[DFT (PBE)] praseodymium yttrium cobalt silicide PrYCo2Si2 (space group P63/mmc, No. 194): formation energy = -0.58 eV atom⁻¹
[DFT-LDA] sodium tantalum oxide Na3TaO8 (space group I-42m, No. 121): formation energy = -1.64 eV atom⁻¹
[MACE-MPA-0+D3(BJ) (machine-learned potential)] defect chalcopyrite Ga2HgTe4: formation energy = -0.26 eV atom⁻¹
[SevenNet-0+D3(BJ) (machine-learned potential)] SnGe2SiO8 (space group Cmm2): formation energy = -1.96 eV atom⁻¹
[r2SCAN+D3(BJ)] ordered WSnS3.5Se0.5 (space group Pm, No. 6): formation energy = -0.40 eV atom⁻¹
[PET-OMat-S (machine-learned potential)] PtCu2NiSi4 (space group Pm): formation energy = -0.22 eV atom⁻¹
[RPBE] ScAuZr2O6 (space group I-42m) (remark: doubtful: it includes the strain energy of another functional's geometry): formation energy = -2.42 eV atom⁻¹
[MACE-MPA-0 (machine-learned potential)] ordered InGa0.5Al0.5O3 (space group R3, No. 146): formation energy = -2.11 eV atom⁻¹